[HSE06] monoclinic CaZrP2O8 [C2/m]: formation energy = -3.00 eV/atom
[PET-OMAD-S (machine-learned potential)] tetragonal Y2Pt2Ga [P4/mbm]: highest zone-centre vibration of the computed cell = 210.7 cm⁻¹
[LDA] monoclinic K2ZrF6 [C2/c], neutral K_{i} defect, supercell of 54 atoms: net spin moment of the cell = 1 μB, largest spin moment on one atom = 0.725 μB
[EAM (force field)] orthorhombic ordered Mo0.75W0.25Pt2 [Immm]: transverse speed of sound in a polycrystal = 1.645 km/s, elastic Debye temperature = 218.8 K
[HISS] SrHN [Cmcm], (010) surface, 12.6 Å film: electron affinity = 1.04 eV
[PBEsol] hexagonal LaCo2 [P6/mmm], (11-20) surface plane, 9.7 Å thick: work function = 3.36 eV
[MS-PBEl] rhombohedral CrSnO2 [R-3m], neutral V_{Sn} defect, supercell of 28 atoms: density of states within about 0.4 eV of the Fermi level = 0.180 states/eV per atom, spin polarisation near the Fermi level = 46.70 %, net spin moment of the cell = 20.87 μB, largest spin moment on one atom = 2.892 μB
[r²SCAN+rVV10] orthorhombic CuSnAsS4 [Imma], neutral V_{Sn} defect, supercell of 28 atoms: calculated widest gap near the Fermi level = 0.343 eV, calculated gap between filled and empty levels = 0.000 eV
[r²SCAN+rVV10] 1T-HfTe2 [P-3m1]: lattice constant a = 3.968 Å, lattice constant c = 6.786 Å; vs observed: a = 3.949, c = 6.651 Å (octahedral, metal-rich sample)
[r2SCAN] Ba2IrO4 [I4/mmm]: volume = 15.4 Å³/atom
[r²SCAN+rVV10] HgGaTeI [P3m1], sheet, 2 layers (remark: doubtful): electron affinity = 3.73 eV
[SevenNet-0 (machine-learned potential)] orthorhombic Pd5AuCu4 [Amm2]: volume = 14.3 Å³/atom
[HSE06] monoclinic LiBaPO4, Si_{P} defect, site fraction 1/6: calculated widest gap near the Fermi level = 4.376 eV, calculated gap between filled and empty levels = 2.070 eV, net spin moment of the cell = 1 μB, largest spin moment on one atom = 0.453 μB
[SG4] trigonal AuCu2Sn3 [P-3m1], In_{Sn} defect (site 2 of 3), site fraction 1/18 (remark: doubtful: it includes the strain energy of another functional's geometry): substitution energy = 0.08 eV
[PBEsol] cubic BaAgAlH6 [F-43m], Cd_{Al} defect, site fraction 1/4 (remark: doubtful): substitution energy = 1.18 eV
[PBEsol] orthorhombic W3Mo2Ni [Amm2], (010) surface plane, 4.8 Å thick: density of states within about 0.2 eV of the Fermi level = 1.223 states/eV per atom